Simulation summary

1. Ba2CdGa7 (space group P-4m2, no. 115): PET-OMat-S (machine-learned potential) volume per atom 24.0 Å^3/atom
2. Sr3Bi2S4Te2 (space group R-3m): optB88-vdW calculated electronic band gap 1.03 eV
3. VHfS2Se2 (space group C2/m, no. 12): r2SCAN+rVV10 calculated electronic band gap 0.00 eV
4. TaWMo2S8 (space group Cm, no. 8): MS1 (remark: doubtful: it includes the strain energy of another functional's geometry) ΔEf -0.84 eV per atom
5. Co2PdNi6 (space group C2/m, no. 12): DFT-PBEsol electronic density of states near the Fermi level (within about 0.2 eV) 1.233 states/eV per atom, spin polarisation in the vicinity of the Fermi level -73.51 %, max. atomic spin moment ms 1.810 μ_B
6. ScZr3Cu4 (space group I4/mmm), I4/mmm order with 42% unlike pairs: DFT (r2SCAN) volume per atom 17.2 Å^3/atom
7. NaGdO2 (space group R-3m, no. 166): SCAN0 total magnetic moment per atom 1.75 μ_B/atom
8. VFePd4 (space group Cmmm): MGGAC electronic density of states near the Fermi level (within about 0.4 eV) 0.717 states/eV per atom, spin polarisation in the vicinity of the Fermi level 23.43 %, max. atomic spin moment ms 3.276 μ_B
9. Sn2ZrPbO6 (space group P4mm, no. 99), at 5 GPa: hybrid DFT (HSE06) electron band mass 0.32 mₑ
10. V5CoSi2 (space group P-4m2, no. 115): LAK (remark: doubtful: it includes the strain energy of another functional's geometry) ΔEf -0.41 eV per atom
11. W3VSe8 (space group P-6m2, no. 187), -0.8% biaxial strain in the (10-10) plane: MS0 total magnetic moment per atom 0.08 μ_B/atom
12. Ba2AuN (space group Cmcm, no. 63), -1% biaxial strain in the (001) plane: DFT (r2SCAN) strain energy Es 1.445 meV per atom, average in-plane stress (σxx + σyy)/2 (tensile > 0) -0.807 GPa